DFT results

A neutral Rh-site vacancy (4-fold site) in hexagonal MnRh6SiAs3 (space group P-6m2, No. 187) (33-atom supercell, elemental reference states) was studied in r²SCAN+rVV10 (remark: doubtful: it includes the strain energy of another functional's geometry), where its formation enthalpy equals 1.63 eV.
Sr4HfTiO8 (space group Cmmm) was studied in WC (remark: doubtful), where its electron band mass equals 0.62 m₀.
orthorhombic InGa2AsSb2 (space group Imm2, No. 44) was studied in PET-OMat-S (machine-learned potential), where its G_H equals 26.26 GPa, its Young's modulus (Voigt–Reuss–Hill average) equals 66.05 GPa, its Poisson's ratio (Voigt–Reuss–Hill average) equals 0.257 and its empirical Vickers hardness estimate equals 3.966 GPa.
Within DFT-HSE06, tetragonal Sr2Zn3As2O2 (space group I4/mmm, No. 139) is found to have a theoretical band gap of 1.56 eV.
NiSn4 (space group P4/nbm) was studied in PBEsol+SOC, where its near-Fermi-level density of states (DOS, window half-width ≈ 0.4 eV) equals 0.479 states/eV per atom.
Within DFT-HSE06, B substituting for C (next to 1 Hf and 5 Ti) in Hf2Ti3C4 (space group C2/m) (1 in 12) is found to have an energy of substitution of 1.23 eV.
Within DFT-PBEsol, an Al substitutional on Ga in trigonal Tb3Mn3Ga2Si (space group P31m, No. 157) (site fraction 1/6) is found to have an energy of substitution of 0.70 eV.
Within SevenNet-0 (machine-learned potential), cubic ordered NbW0.5Mo0.5 (space group Fm-3m, No. 225) is found to have a G_H of 37.30 GPa, a Young's modulus (Voigt–Reuss–Hill average) of 106.3 GPa, an elastic tensor component C11 of 292.4 GPa, an elastic tensor component C12 of 208.1 GPa, an elastic tensor component C44 of 34.37 GPa and a Poisson's ratio (Voigt–Reuss–Hill average) of 0.425.
An I substitutional on Se (site 5 of 5) in trigonal Zr2Sn3S5Se5 (space group P3m1, No. 156) (site fraction 1/15) was studied in rVV10, where its energy of substitution equals -0.14 eV.
Within DFT-PBEsol, tetragonal NdCo2As2(101) (space group I4/mmm, No. 139) (t_film = 7.4 Å) is found to have a theoretical band gap of 0.00 eV.
Se substituting for Te (site 3 of 3) in Y8Sb3Te4 (space group C2/m) (1 in 8) was studied in DFT-r2SCAN, where its energy of substitution equals -0.93 eV.
Within DD-RSH-CAM, cubic NaAu3TiTe4 (space group P-43m, No. 215) is found to have a theoretical widest gap in the density of states around E_F of 1.615 eV and a theoretical E_gap (HOMO-LUMO) of 1.615 eV.
Sn substituting for Si in Ca2Pd6Si (space group R-3m) (1 in 4) was studied in DFT-PBEsol, where its near-Fermi-level density of states (DOS, window half-width ≈ 0.4 eV) equals 0.246 states/eV per atom.
triclinic SrPt2In2 (space group P-1, No. 2) was studied in DFT-r2SCAN, where its near-Fermi-level density of states (DOS, window half-width ≈ 0.4 eV) equals 0.452 states/eV per atom.
tetragonal HfTaN(100) (space group P4/nmm, No. 129) (t_film = 6.5 Å) was studied in r²SCAN+D3(BJ)+SOC, where its work function φ equals 3.38 eV.
An Ag substitutional on Mg (next to 6 Mg, 4 Sr and 2 Zn) in orthorhombic SrMg4Zn (space group Pmma, No. 51) (site fraction 1/16) was studied in r²SCAN+SOC (remark: doubtful: it includes the strain energy of another functional's geometry), where its energy of substitution equals 0.01 eV.
Within PET-OMat-S (machine-learned potential), a neutral N-site vacancy (next to 5 Ti and 1 Zr) in monoclinic HfZr3Ti4N4 (space group Pm, No. 6) (24-atom supercell, elemental reference states) is found to have a formation enthalpy of 4.11 eV.
A Hf substitutional on Ti in cubic Ti3AuC (space group Pm-3m, No. 221) (site fraction 1/21) was studied in DFT-HSE06 (remark: doubtful: it includes the strain energy of another functional's geometry), where its energy of substitution equals 0.30 eV.
Within DFT-HSE06, neutral antisite In on the La sublattice in tetragonal LaInO (space group P4/nmm, No. 129) (supercell size: 24 atoms) is found to have a near-Fermi-level density of states (DOS, window half-width ≈ 0.4 eV) of 0.307 states/eV per atom.
Within DFT (LDA), the (100) surface of Ga3Al2P5 (space group C2) (4.3 Å film) is found to have an electron affinity χ of 4.26 eV.
orthorhombic CsHg2GaSe4(100) (space group I222, No. 23) (t_film = 13.3 Å) was studied in DFT-r2SCAN, where its E_surf equals 0.32 J/m².
Within vdW-DF2, a (100)-oriented film of Ca2AgIn (approximately 10 Å thick, {110} in cubic notation, with barium replacing the outermost calcium) is found to have a near-Fermi-level density of states (DOS, window half-width ≈ 0.2 eV) of 0.728 states/eV per atom.
Within HSE06+D3(BJ), a Br substitutional on S in 1T-VS2 (space group P-3m1, No. 164) (site fraction 1/18) (remark: doubtful: it includes the strain energy of another functional's geometry) is found to have an energy of substitution of -0.57 eV.
F substituting for O (site 3 of 4) in Pb2MoO5 (space group C2/m) (1 in 20) was studied in DFT-HSE06 (remark: doubtful: two programs disagree under PBEsol), where its maximum atom-resolved spin moment equals 0.443 Bohr magnetons.
Within PET-OMAD-S (machine-learned potential), cubic WO3 is found to have a G_H of 125.0 GPa, a Young's modulus (Voigt–Reuss–Hill average) of 318.3 GPa, an elastic tensor component C11 of 614.2 GPa, an elastic tensor component C12 of 43.82 GPa, an elastic tensor component C44 of 66.56 GPa and a Poisson's ratio (Voigt–Reuss–Hill average) of 0.273.
Within r²SCAN-L, a neutral Zr-site vacancy in trigonal ZrTiSi (space group P31m, No. 157) (supercell size: 27 atoms) is found to have a near-Fermi-level density of states (DOS, window half-width ≈ 0.4 eV) of 0.827 states/eV per atom.
Within SevenNet-l3i5 (machine-learned potential), CaZnGe (space group P-62m) is found to have an elastic tensor component C44 of 29.01 GPa, a Poisson's ratio (Voigt–Reuss–Hill average) of 0.299, a longitudinal sound velocity v_l (polycrystalline) of 4.173 km/s, a transverse elastic wave velocity in the polycrystal of 2.233 km/s and a θ_D from elastic constants of 269.3 K.
Within DFT-HSE06, tetragonal PtIn2(101) (space group I4/mcm, No. 140) (t_film = 8.5 Å) (remark: doubtful: it includes the strain energy of another functional's geometry) is found to have an E_surf of 0.82 J/m².
Pt4Cu3Al (space group C2/m) was studied in DFT-PBEsol, where its near-Fermi-level density of states (DOS, window half-width ≈ 0.4 eV) equals 0.455 states/eV per atom.
Within r²SCAN+D3(BJ), monoclinic Hf2Zr3Se4Te6 (space group Cm, No. 8) is found to have a volume of 28.9 Å3/atom.
Hf substituting for In (site 1 of 3) in In3GaAl3P7 (space group Imm2) (1 in 6) was studied in r²SCAN+rVV10 (remark: doubtful), where its total magnetic moment per cell equals 0.167 Bohr magnetons and its maximum atom-resolved spin moment equals 0.063 Bohr magnetons.
Within DFT-r2SCAN, a neutral Zn-site vacancy in tetragonal SrZn4Si3 (space group P4/mmm, No. 123) (supercell size: 32 atoms) is found to have an average nearest-neighbor outward relaxation at the defect site of -0.032 angstrom and a largest host-atom relaxation distance of 0.085 angstrom.